Calculated properties

Within GGA-PBEsol, a large monolayer island on the (211) surface of W (Im-3m) (unreconstructed, Wulff shape at 0 K from the step along [-111], the step along [01-1] (that of faces tilted towards (111)) and the step along [0-11] (that of faces tilted towards (100))) (remark: the same calculation in r2SCAN+rVV10 missed its lab check; not converged with the slab's thickness or the k-mesh) is found to have an island aspect ratio (maximum width/minimum width) of 2.03, a total length of steps along [-111], normalized to the island perimeter of 64 %, a relative contribution to the island's boundary length from step edges along [01-1] (as on surfaces offcut toward (111)) of 18 % and a relative contribution to the island's boundary length from step edges along [0-11] (as on surfaces offcut toward (100)) of 18 %.

Within LDA on rescaled PBEsol geometries, a large monolayer-high island on the (110) surface of cubic rhodium (Fm-3m, #225) (no reconstruction, equilibrium shape at 0 K from the energies of steps running along [1-10], [1-12] and [001]) (remark: the same calculation in r2SCAN+rVV10 missed its lab check; not converged with the slab's thickness or the k-mesh; sensitive to numerical error, as the lowest step costs so little) is found to have an island aspect ratio (maximum width/minimum width) of 303.19, a total length of steps along [1-10], normalized to the island perimeter of 100 %, a total length of steps along [1-12], normalized to the island perimeter of 0.0 % and a total length of steps along [001], normalized to the island perimeter of 0.0 %.